Q: What does HSE give for NdTbO2CN2 (No. 156) (remark: 4f levels left out)?
A: The calculated minimum direct energy gap is 5.06 eV.

Task: estimate the r²SCAN result for HgPd6Ti (No. 123).
Answer: ρλ along the worst axis 20.3 ×10⁻¹⁶ Ω m²

Q: What does r²SCAN give for YGeF7 (No. 14)?
A: The elastic constant C11 is 127 GPa, the elastic constant C12 is 36.2 GPa, the elastic constant C13 is 49.9 GPa, the elastic constant C22 is 85.1 GPa, the elastic constant C23 is 43.7 GPa and the elastic constant C33 is 123 GPa.

Task: estimate the r2SCAN+rVV10 result for Bi2Yb (No. 63).
Answer: Yb 5d orbital occupancy per atom 1.9, Yb 4f orbital occupancy per atom 13.8, mean energy of the filled ytterbium 4f states measured from the Fermi level -0.42 eV, Bi 6s orbital occupancy per atom 1.7, mean energy of the filled bismuth 6s states measured from the Fermi level -11.05 eV and Bi 6p orbital occupancy per atom 3.2

Q: What does r2SCAN with spin–orbit coupling give for AlTi2Te4 (C2/m)?
A: The orbital magnetic moment of titanium with spins along the b axis is -0.010 μB and the μ_orb of Ti (spins ∥ [0.07 0 1]) is -0.006 μB.

Task: estimate the r²SCAN result for Ba2Sr3InGa5 (P-6m2).
Answer: Drude plasma energy ħΩ_p 2.40 eV, root mean square (RMS) electron velocity on the Fermi surface 2.93 ×10⁵ m/s, resistivity–mean free path product (ρλ) 29.2 ×10⁻¹⁶ Ω m², min. plasma freq. 2.36 eV, maximum plasma frequency 2.48 eV and ρ0λ along the best axis 26.9 ×10⁻¹⁶ Ω m²

Q: What does r²SCAN give for MoTaAs4 (No. 8)?
A: The elastic constant C11 is 316 GPa, the elastic constant C12 is 64.5 GPa, the elastic constant C13 is 86.9 GPa, the elastic constant C22 is 204 GPa, the elastic constant C23 is 117 GPa and the elastic constant C33 is 255 GPa.

Q: What does r²SCAN give for La2Au7Al3 (P2/m)?
A: The elastic constant C44 is 37.2 GPa, the elastic constant C55 is 39.9 GPa, the elastic constant C66 is 42.8 GPa, the elastic constant C15 is -0.7 GPa, the elastic constant C25 is -4.1 GPa and the elastic constant C35 is 4.6 GPa.

Q: What does r²SCAN give for Zn8Zr3Sc (No. 156)?
A: The shear modulus μ is 66.3 GPa, the modulus of elasticity in tension is 165 GPa, the transverse contraction ratio is 0.24, the D_calc is 7.02 g/cm^3, the bulk modulus is 106 GPa and the universal anisotropy index A^U is 0.00.

Q: What does r²SCAN give for Al12AuSc4 (No. 229)?
A: The nearest-neighbour bond length d(Au–Al) is 2.51 Å, the smallest aluminum–aluminum separation d_min is 2.70 Å and the nearest-neighbour bond length d(Sc–Al) is 2.98 Å.

Task: estimate the r2SCAN+rVV10 result for MoW2Se6 (No. 156).
Answer: W 5d orbital occupancy per atom 5.0, DOS-weighted average of E − E_VBM over occupied W 5d states -3.14 eV, Mo 4d orbital occupancy per atom 5.2, DOS-weighted average of E − E_VBM over occupied Mo 4d states -3.05 eV, Se 4p orbital occupancy per atom 4.2 and DOS-weighted average of E − E_VBM over occupied Se 4p states -3.64 eV

Q: What does r2SCAN+rVV10 give for C15H30O4 (P1)?
A: The elastic constant C45 is 5.1 GPa, the elastic constant C46 is 3.4 GPa and the elastic constant C56 is 0.5 GPa.

Q: What does r²SCAN give for BaSnS2O8 (No. 147)?
A: The S 3p orbital occupancy per atom is 1.2, the DOS-weighted average of E − E_VBM over occupied S 3p states is -6.74 eV, the O 2p orbital occupancy per atom is 4.9 and the DOS-weighted average of E − E_VBM over occupied O 2p states is -3.55 eV.

Q: What does r²SCAN give for Pd6Ba2As3 (No. 189)?
A: The ρλ along the worst axis is 47.8 ×10⁻¹⁶ Ω m².

Q: What does r²SCAN give for Ho(CH3ON)2(HCO2)3 (No. 5)?
A: The average Bader volume of N is 16.8 Å³, the average Bader volume of H is 4.6 Å³, the average Bader volume of Ho is 12.7 Å³, the average Bader volume of C is 6.3 Å³ and the average Bader volume of O is 15.5 Å³.

Q: What does r2SCAN+rVV10 give for Sn2AgBaS6 (No. 15)?
A: The ρλ along the worst axis is 136 ×10⁻¹⁶ Ω m².

Task: estimate the r²SCAN result for Rh3BaBAs (No. 63).
Answer: CIELAB lightness 76, CIE 1976 a* coordinate 0.00, colour coordinate b* 5 and C* (CIELAB color) 5

Q: What does r²SCAN give for Pd4Pt4Ag (I4/mmm)?
A: The CIELAB lightness is 88, the CIE 1976 a* coordinate is 1, the colour coordinate b* is 4 and the C* (CIELAB color) is 4.

Q: What does r2SCAN+U give for U3BiO4 (No. 123)?
A: The volume-normalized absorption cross section of a small nanosphere in water (400–700 nm) is 13 μm²/μm³ and the volume-normalized absorption cross section of a small nanosphere in water (700–1350 nm) is 10 μm²/μm³.

Q: What does r²SCAN give for CuLaCaS3 (No. 62)?
A: The density of states effective mass for electrons is 1.7 m_0, the effective density of states for electrons at room temperature is 5.5e+19 per cm³, the energy separation between the two lowest conduction bands is 0.03 eV, the effective mass of holes is 0.90 m_0, the density of states effective mass of holes is 0.90 m_0 and the NV (300 K) is 2.1e+19 per cm³.

Task: estimate the r²SCAN result for Zr3Zn2Al (P4/mmm).
Answer: volume-normalized absorption cross section of a small nanosphere in water (400–700 nm) 15 μm²/μm³ and volume-normalized absorption cross section of a small nanosphere in water (700–1350 nm) 5.7 μm²/μm³

Q: What does r²SCAN give for Pt3Ni (No. 12)?
A: The reflectivity (450 nm) is 67 %, the reflectivity (550 nm) is 71 %, the reflectivity (633 nm) is 73 % and the reflectivity (650 nm) is 73 %.

Task: estimate the r2SCAN+rVV10 result for CaLaAuTe3 (Cmcm).
Answer: V/N 31 Å3/atom

Q: What does r²SCAN give for CuPd6Mg5 (No. 71) (remark: elastically unstable)?
A: The elastic constant C11 is 192 GPa, the elastic constant C12 is 92.7 GPa, the elastic constant C13 is 49.8 GPa, the elastic constant C22 is 160 GPa, the elastic constant C23 is 92.2 GPa and the elastic constant C33 is 192 GPa.